## tetragonal yttrium barium niobium oxide YBa2NbO6 (space group P4/mmm, No. 123)
MACE-MPA-0 (machine-learned potential) results
lowest optical-branch frequency at the BZ center (negative for an imaginary mode): -285.8 1/cm

## hexagonal tungsten niobium sulfide WNb3S8 (space group P-6m2, No. 187)
PBE+D3(BJ) results
volume: 18 Å3/atom

## rhombohedral titanium niobium carbide TiNbC (space group R3m, No. 160)
r²SCAN results
enthalpy of formation: -0.7 eV per atom

## hexagonal intermetallic Ag2Cd (space group P63/mmc, No. 194), on the lattice of Cu2Cd
GGA-PBE results
N(E) within ~0.4 eV of E_F: 0.315 states/eV per atom

## B1 hafnium nitride
GGA-PBE results
cell parameter a: 4.548 Å
volumetric mass density: 13.59 g/cm3
mean distance to the closest neighbouring atom: 2.274 Å
shortest bond length from N to its first coordination sphere: 2.274 Å
d_max from N to its first coordination shell: 2.274 Å
measured: a = 4.53 Å (cF8, powder, made by milling Hf in nitrogen), density = 13.84 g/cm³ (fcc, theoretical density)

## monoclinic iron bismuth tin oxide FeBi2SnO6 (space group Cm, No. 8)
HSE results
remark: not the ground state
max. atomic spin moment m_s: 3.349 Bohr magnetons

## molybdenum vanadium sulfide MoVS4, two-dimensional (2D) nanosheet, +0.8% uniaxial strain in its plane, at right angles to a shortest lattice vector
GGA-PBEsol results
workfunction: 6.0 eV

## trigonal vanadium tin sulfide VSnS4 (space group P3m1, No. 156)
PET-OMat-S+D3(BJ) (machine-learned potential) results
polycrystalline shear modulus in the Voigt-Reuss-Hill approximation: 19.57 GPa
polycrystalline Young's modulus (Hill): 49.78 GPa
elastic modulus C11: 115.8 GPa
elastic modulus C12: 31.16 GPa
elastic modulus C13: 11.79 GPa
elastic modulus C33: 38.60 GPa